First-principles data

An In atom (in CH3In; bonded to C, and to 3 Pd of the surface) of reacted InMe3 (split into CH3In (on Pd) and 2 × CH3 (on Pd)) on uncovered (111) face of palladium (surface coverage 0.95 nm⁻²) was studied in r2SCAN+rVV10 (remark: other products may be lower), where its bond distance R(In–C) equals 2.15 Å, its shortest In–Pd bond length to the surface equals 2.58 Å, its largest In(adsorbate)–Pd(surface) bond distance equals 2.63 Å and its perpendicular height above the outermost heavy atom of the adsorbate-free substrate equals 2.1 Å.
An In atom (in CH3In; bonded to C, and to 3 Ta of the surface) of reacted InMe3 (split into CH3In (on Ta) and 2 × CH3 (on Ta)) on uncovered (110) face of tantalum (surface coverage 0.81 nm⁻²) was studied in r2SCAN+rVV10 (remark: other products may be lower), where its bond distance R(In–C) equals 2.15 Å, its shortest In–Ta bond length to the surface equals 2.94 Å, its largest In(adsorbate)–Ta(surface) bond distance equals 2.97 Å and its perpendicular height above the outermost heavy atom of the adsorbate-free substrate equals 2.4 Å.